{"formula": "aqueous [Sn(NH2OH)(H2O)4]²⁺", "case": "roughly square pyramidal, singlet, ligand bound by 1 O on N, protonated at amine N; ligand, in any protonation state: hydroxylamine", "xc": "ωB97M-V/SMD//B3LYP-D4 with no outer waters", "Wiberg bond order from Sn to the ligand's O on N": 0.50, "lowest Wiberg bond order from Sn to water": 0.15, "highest Wiberg bond order from Sn to water": 0.28}